DFT results

Q: What does vdW-DF-cx give for Mo2ZrO8 [P-3m1]?
A: The computed bandgap energy is 3.14 eV.

Task: estimate the PBE+U result for SnTiSrBaO6 [I-4] (remark: doubtful: the cell and its end members may not have kept one structure).
Answer: alloy formation enthalpy from the I4/m parent compounds Sr2TiSnO6 and Ba2TiSnO6 10.55 meV per atom